Q: What does PET-MAD-S 1.6 (machine-learned potential) give for La3CdAl3Ge2 (P-62m) (remark: without LO-TO splitting)?
A: The highest zone-center phonon is 223 cm-1.